r2SCAN meta-GGA predicts that the (001) tetragonal VCr8 surface (space group I4/mmm, #139) has an E_surf of 2.5 J/m2.

r2SCAN+rVV10 predicts that the (100) cristobalite-like GeSe2 surface (space group I-42d, #122) has an E_surf of 0.5 J/m2.

r2SCAN+rVV10 gives the (110) surface of Ti2AlGe3 (space group Amm2) an E_surf of 1.6 J/m2.

r2SCAN meta-GGA gives the (201) orthorhombic BaZn2Sb2 surface (space group Pnma, #62) an E_surf of 0.5 J/m2.